## C49-titanium disilicide, (1 5 1) face
r²SCAN+rVV10 results
work function: 4.42 eV
experiment: TiSi2 (Fddd): work function = 3.95 eV

## Co10GaB3 in Fm-3m, interstitial Cl
DFT (r2SCAN) results
binding energy of one added Cl atom: -1.88 eV
volume that one added Cl atom takes up: 10.9 Å³
change of the cell's net moment with one Cl atom added: 1.11 μB

## FeB-type YCu in Pnma, (1 0 1) face
DFT (r2SCAN) results
work function: 2.72 eV

## Sr2SiTe2Se2 in P2_1/m
hybrid DFT (HSE06) results
computed least direct gap: 1.98 eV

## GdIr3B2 in P6/mmm
DFT (r2SCAN) results
energy of formation: -0.74 eV per atom

## potassium iodide in Fm-3m
DFT (r2SCAN) results
density: 3.09 g/cm³
energy above competing phases: -274 meV/atom
cohesive energy: 2.76 eV/atom
experiment: density = 3.13 g/cm³ (B1), cohesive energy = 2.71 eV per atom (NaCl structure)

## Sr2DyRuO6 in P2_1/c
DFT (r2SCAN) results
volume: 13.7 Å³ per atom

## Pb2HgO2(SO4) in P-1
hybrid DFT (HSE06) results
computed band gap: 3.92 eV

## SrRh4Zn8 in I4/mmm
DFT (r2SCAN) results
bulk modulus: 117 GPa

## HgCdSeS in R3m
r²SCANh results
computed band gap: 0.67 eV

## X2-scandium oxyorthosilicate
DFT (r2SCAN) results
computed least direct gap: 5.08 eV

## MgSi64 in P-43m, NM calculation
DFT (r2SCAN) results
density: 2.33 g/cm³
cohesive energy: 4.58 eV/atom
states at Fermi level: 0.153 per eV per atom